- Y3AgAl3Si2 in P-62m: HSE06 (remark: without LO-TO splitting) ω_max(Γ) 301 cm-1